Fe$_{5}$Al$_{3}$ (Cmmm, no. 65), uniaxially strained by +0.75% along [001] by DFT (PBEsol) => reflectance at 589 nm 57.90 %, optical constant n at 589 nm 3.271, imaginary part of the refractive index at 589 nm 3.583, optical constant n at 193 nm 1.840, imaginary part of the refractive index at 193 nm 1.978